[spin-polarised G₀W₀@HSE06 (with r2SCAN+U's spin-orbit coupling added)] CrTiO₄ in P2₁/c, start: HSE06: G0W0(HSE06) quasiparticle gap including SOC = 1.25 eV, CBM spin splitting (G0W0+SOC, HSE06 starting point) = 1.70 eV, offset of the lowest unoccupied d level above the conduction band edge from HSE06-based G₀W₀ including spin-orbit coupling = 0.00 eV
[spin-polarised G₀W₀@HSE06 (with r2SCAN+U's spin-orbit coupling added)] MnSiF₆ in R3̄, start: HSE06: G0W0(HSE06) quasiparticle gap including SOC = 9.97 eV, CBM spin splitting (G0W0+SOC, HSE06 starting point) = 0.00 eV, offset of the lowest unoccupied d level above the conduction band edge from HSE06-based G₀W₀ including spin-orbit coupling = 1.90 eV